Crystal	Symmetry	Theory	Remark	ΔH_mix relative to CaY2HfP4 (P2/m) and CaY2TiP4 (P2/m) [meV atom⁻¹]
ordered CaY2Hf0.5Ti0.5P4	C2/m, no. 12	LDA	doubtful: it includes the strain energy of another functional's geometry	1.781